Q: What does HSE06 + spin-orbit coupling give for electrons in Bi1 In1 Se3 in #160?
A: The Seebeck coefficient (1e+18 cm⁻³ doping, 900 K) is -304 μV K⁻¹, the Seebeck coefficient (1e+19 cm⁻³ doping, 900 K) is -306 μV K⁻¹ and the Seebeck coefficient (1e+20 cm⁻³ doping, 900 K) is -163 μV K⁻¹.

Task: estimate the r2SCAN + spin-orbit coupling result for holes in P1 S4 Sr1 in #2.
Answer: Seebeck coefficient (1e+18 cm⁻³ doping, 900 K) 673 μV K⁻¹, Seebeck coefficient (1e+19 cm⁻³ doping, 900 K) 475 μV K⁻¹, Seebeck coefficient (1e+20 cm⁻³ doping, 900 K) 281 μV K⁻¹ and Seebeck coefficient (1e+21 cm⁻³ doping, 900 K) 114 μV K⁻¹

Q: What does HSE06 + spin-orbit coupling give for holes in aluminate sodalite Cd4Al6O12Te (remark: The holes are so heavy that they may hop rather than move in bands, which the calculation assumes)?
A: The Seebeck coefficient (1e+18 cm⁻³ doping, 900 K) is 808 μV K⁻¹, the Seebeck coefficient (1e+19 cm⁻³ doping, 900 K) is 610 μV K⁻¹, the Seebeck coefficient (1e+20 cm⁻³ doping, 900 K) is 411 μV K⁻¹ and the Seebeck coefficient (1e+21 cm⁻³ doping, 900 K) is 206 μV K⁻¹.

Q: What does HSE06 + spin-orbit coupling give for holes in Sr2CaSnSe4 in P2/m?
A: The Seebeck coefficient (1e+18 cm⁻³ doping, 900 K) is 700 μV K⁻¹, the Seebeck coefficient (1e+19 cm⁻³ doping, 900 K) is 502 μV K⁻¹, the Seebeck coefficient (1e+20 cm⁻³ doping, 900 K) is 310 μV K⁻¹ and the Seebeck coefficient (1e+21 cm⁻³ doping, 900 K) is 144 μV K⁻¹.

Task: estimate the HSE06 + spin-orbit coupling result for holes in yttrium sulfide in #62.
Answer: Seebeck coefficient (1e+18 cm⁻³ doping, 900 K) 654 μV K⁻¹, Seebeck coefficient (1e+19 cm⁻³ doping, 900 K) 457 μV K⁻¹, Seebeck coefficient (1e+20 cm⁻³ doping, 900 K) 265 μV K⁻¹ and Seebeck coefficient (1e+21 cm⁻³ doping, 900 K) 104 μV K⁻¹

Q: What does HSE06 + spin-orbit coupling give for holes in ZrSe5 in Cmcm?
A: The Seebeck coefficient (1e+18 cm⁻³ doping, 900 K) is -15 μV K⁻¹, the Seebeck coefficient (1e+19 cm⁻³ doping, 900 K) is 45 μV K⁻¹ and the Seebeck coefficient (1e+20 cm⁻³ doping, 900 K) is 122 μV K⁻¹.

Task: estimate the HSE06 + spin-orbit coupling result for holes in alpha-TiNI in Pmmn.
Answer: Seebeck coefficient (1e+18 cm⁻³ doping, 900 K) 81 μV K⁻¹, Seebeck coefficient (1e+19 cm⁻³ doping, 900 K) 317 μV K⁻¹, Seebeck coefficient (1e+20 cm⁻³ doping, 900 K) 227 μV K⁻¹ and Seebeck coefficient (1e+21 cm⁻³ doping, 900 K) 132 μV K⁻¹

Task: estimate the r2SCAN + spin-orbit coupling result for electrons in half-Heusler NdPdBi (remark: The undoped crystal's own electrons and holes change the coefficient by 10 μV/K or more up to 10¹⁹ per cm³ at 300 K, up to 10²⁰ at 600 K and up to 10²⁰ at 900 K, and the second set's often at heavier doping and lower temperature too. Those values hang on the gap, and on giving electrons and holes the same relaxation time. In the DFT code and without spin-orbit coupling, HSE06 gives these bands a gap of 0.35 eV).
Answer: Seebeck coefficient (1e+18 cm⁻³ doping, 900 K) -24 μV K⁻¹, Seebeck coefficient (1e+19 cm⁻³ doping, 900 K) -42 μV K⁻¹, Seebeck coefficient (1e+20 cm⁻³ doping, 900 K) -174 μV K⁻¹ and Seebeck coefficient (1e+21 cm⁻³ doping, 900 K) -126 μV K⁻¹

Q: What does HSE06 + spin-orbit coupling give for electrons in kesterite-type CZTSe?
A: The Seebeck coefficient (1e+18 cm⁻³ doping, 900 K) is -370 μV K⁻¹, the Seebeck coefficient (1e+19 cm⁻³ doping, 900 K) is -218 μV K⁻¹ and the Seebeck coefficient (1e+20 cm⁻³ doping, 900 K) is -133 μV K⁻¹.

Task: estimate the HSE06 + spin-orbit coupling result for holes in Al2 Mo1 O9 Sr3 in #164.
Answer: Seebeck coefficient (1e+18 cm⁻³ doping, 900 K) 826 μV K⁻¹, Seebeck coefficient (1e+19 cm⁻³ doping, 900 K) 628 μV K⁻¹, Seebeck coefficient (1e+20 cm⁻³ doping, 900 K) 430 μV K⁻¹ and Seebeck coefficient (1e+21 cm⁻³ doping, 900 K) 241 μV K⁻¹

Q: What does HSE06 + spin-orbit coupling give for electrons in strontium nitride chloride in #166?
A: The Seebeck coefficient (1e+18 cm⁻³ doping, 900 K) is -675 μV K⁻¹, the Seebeck coefficient (1e+19 cm⁻³ doping, 900 K) is -477 μV K⁻¹, the Seebeck coefficient (1e+20 cm⁻³ doping, 900 K) is -283 μV K⁻¹ and the Seebeck coefficient (1e+21 cm⁻³ doping, 900 K) is -115 μV K⁻¹.

Q: What does HSE06 + spin-orbit coupling give for electrons in Ba2 Ge2 O7 Zn1 in #113?
A: The Seebeck coefficient (1e+18 cm⁻³ doping, 900 K) is -517 μV K⁻¹, the Seebeck coefficient (1e+19 cm⁻³ doping, 900 K) is -321 μV K⁻¹ and the Seebeck coefficient (1e+20 cm⁻³ doping, 900 K) is -143 μV K⁻¹.

Task: estimate the r2SCAN + spin-orbit coupling result for electrons in H1 Se1 Y1 in #187.
Answer: Seebeck coefficient (1e+18 cm⁻³ doping, 900 K) -535 μV K⁻¹, Seebeck coefficient (1e+19 cm⁻³ doping, 900 K) -343 μV K⁻¹, Seebeck coefficient (1e+20 cm⁻³ doping, 900 K) -196 μV K⁻¹ and Seebeck coefficient (1e+21 cm⁻³ doping, 900 K) -136 μV K⁻¹

Task: estimate the r2SCAN + spin-orbit coupling result for holes in La1 O9 Sb3 in #63.
Answer: Seebeck coefficient (1e+18 cm⁻³ doping, 900 K) 739 μV K⁻¹, Seebeck coefficient (1e+19 cm⁻³ doping, 900 K) 541 μV K⁻¹, Seebeck coefficient (1e+20 cm⁻³ doping, 900 K) 343 μV K⁻¹ and Seebeck coefficient (1e+21 cm⁻³ doping, 900 K) 148 μV K⁻¹

Q: What does HSE06 + spin-orbit coupling give for holes in KAlH4P4O14 in P-1?
A: The Seebeck coefficient (1e+18 cm⁻³ doping, 900 K) is 805 μV K⁻¹, the Seebeck coefficient (1e+19 cm⁻³ doping, 900 K) is 607 μV K⁻¹, the Seebeck coefficient (1e+20 cm⁻³ doping, 900 K) is 408 μV K⁻¹ and the Seebeck coefficient (1e+21 cm⁻³ doping, 900 K) is 207 μV K⁻¹.

Q: What does r2SCAN + spin-orbit coupling give for electrons in Be1 Cu2 S4 Si1 in #121?
A: The Seebeck coefficient (1e+18 cm⁻³ doping, 900 K) is -752 μV K⁻¹, the Seebeck coefficient (1e+19 cm⁻³ doping, 900 K) is -554 μV K⁻¹, the Seebeck coefficient (1e+20 cm⁻³ doping, 900 K) is -361 μV K⁻¹ and the Seebeck coefficient (1e+21 cm⁻³ doping, 900 K) is -193 μV K⁻¹.

Q: What does r2SCAN + spin-orbit coupling give for holes in O9 Sc2 Sr3 Te1 in #164?
A: The Seebeck coefficient (1e+18 cm⁻³ doping, 900 K) is 807 μV K⁻¹, the Seebeck coefficient (1e+19 cm⁻³ doping, 900 K) is 609 μV K⁻¹, the Seebeck coefficient (1e+20 cm⁻³ doping, 900 K) is 412 μV K⁻¹ and the Seebeck coefficient (1e+21 cm⁻³ doping, 900 K) is 221 μV K⁻¹.

Task: estimate the HSE06 + spin-orbit coupling result for electrons in Ba2 O16 Ti7 in #148 (remark: The electrons are so heavy that they may hop rather than move in bands, which the calculation assumes).
Answer: Seebeck coefficient (1e+18 cm⁻³ doping, 900 K) -873 μV K⁻¹, Seebeck coefficient (1e+19 cm⁻³ doping, 900 K) -675 μV K⁻¹, Seebeck coefficient (1e+20 cm⁻³ doping, 900 K) -476 μV K⁻¹ and Seebeck coefficient (1e+21 cm⁻³ doping, 900 K) -276 μV K⁻¹

Q: What does HSE06 + spin-orbit coupling give for holes in Bi3 O6 Sc1 in #148?
A: The Seebeck coefficient (1e+18 cm⁻³ doping, 900 K) is 770 μV K⁻¹, the Seebeck coefficient (1e+19 cm⁻³ doping, 900 K) is 571 μV K⁻¹, the Seebeck coefficient (1e+20 cm⁻³ doping, 900 K) is 373 μV K⁻¹ and the Seebeck coefficient (1e+21 cm⁻³ doping, 900 K) is 177 μV K⁻¹.

Task: estimate the HSE06 + spin-orbit coupling result for holes in Ba2 La1 O6 Sb1 in #12 (remark: The holes are so heavy that they may hop rather than move in bands, which the calculation assumes).
Answer: Seebeck coefficient (1e+18 cm⁻³ doping, 900 K) 886 μV K⁻¹, Seebeck coefficient (1e+19 cm⁻³ doping, 900 K) 688 μV K⁻¹, Seebeck coefficient (1e+20 cm⁻³ doping, 900 K) 490 μV K⁻¹ and Seebeck coefficient (1e+21 cm⁻³ doping, 900 K) 292 μV K⁻¹

Q: What does r2SCAN + spin-orbit coupling give for electrons in TaSeO5 in P1?
A: The Seebeck coefficient (1e+18 cm⁻³ doping, 900 K) is -709 μV K⁻¹, the Seebeck coefficient (1e+19 cm⁻³ doping, 900 K) is -511 μV K⁻¹, the Seebeck coefficient (1e+20 cm⁻³ doping, 900 K) is -315 μV K⁻¹ and the Seebeck coefficient (1e+21 cm⁻³ doping, 900 K) is -129 μV K⁻¹.

Q: What does r2SCAN + spin-orbit coupling give for holes in tetrarooseveltite (bismuth arsenate)?
A: The Seebeck coefficient (1e+18 cm⁻³ doping, 900 K) is 776 μV K⁻¹, the Seebeck coefficient (1e+19 cm⁻³ doping, 900 K) is 577 μV K⁻¹, the Seebeck coefficient (1e+20 cm⁻³ doping, 900 K) is 380 μV K⁻¹ and the Seebeck coefficient (1e+21 cm⁻³ doping, 900 K) is 188 μV K⁻¹.

Task: estimate the HSE06 + spin-orbit coupling result for electrons in perovskite barium hafnium sulfide.
Answer: Seebeck coefficient (1e+18 cm⁻³ doping, 900 K) -662 μV K⁻¹, Seebeck coefficient (1e+19 cm⁻³ doping, 900 K) -465 μV K⁻¹, Seebeck coefficient (1e+20 cm⁻³ doping, 900 K) -274 μV K⁻¹ and Seebeck coefficient (1e+21 cm⁻³ doping, 900 K) -105 μV K⁻¹

Task: estimate the r2SCAN + spin-orbit coupling result for holes in lautite (CuAsS) (remark: The undoped crystal's own electrons and holes change the coefficient by 10 μV/K or more up to 10¹⁹ per cm³ at 300 K, up to 10²⁰ at 600 K and up to 10²⁰ at 900 K, and the second set's often at heavier doping and lower temperature too. Those values, of which some even have their sign reversed, hang on the overlap, and on giving electrons and holes the same relaxation time. r2SCAN can close a real gap. HSE06 gives these bands a gap of 0.57 eV).
Answer: Seebeck coefficient (1e+18 cm⁻³ doping, 900 K) -60 μV K⁻¹, Seebeck coefficient (1e+19 cm⁻³ doping, 900 K) -50 μV K⁻¹, Seebeck coefficient (1e+20 cm⁻³ doping, 900 K) 45 μV K⁻¹ and Seebeck coefficient (1e+21 cm⁻³ doping, 900 K) 108 μV K⁻¹